[GW (G₀W₀@r²SCAN)] triclinic RbHSeO3 [P1]: calculated band gap = 7.21 eV
[DFT-r2SCAN] tetragonal La4Y2O6Te3 [I4/mmm]: calculated band gap = 2.01 eV
[DFT-r2SCAN] Mg2NiH4 [P-421c]: calculated band gap = 0.89 eV [experiment: Mg2NiH4 (low-temperature monoclinic, C2/c): band gap 1.68 eV (powder, resistivity and reflection)]
[DFT-HSE06] tetragonal Rb2ZnO2 [I4/mmm]: calculated band gap = 3.45 eV
[DFT-HSE06] monoclinic ZrCl2 [C2/m]: calculated band gap = 1.02 eV
[DFT-r2SCAN] orthorhombic CaNiIn2 [Cmcm]: calculated band gap = 0.00 eV
[DFT-HSE06] omeiite (OsAs2) [Pnnm]: calculated band gap = 1.27 eV [experiment: band gap 0.9 eV (C18)]
[r²SCAN+rVV10] Rb2(NO2)I [Cm]: calculated band gap = 3.16 eV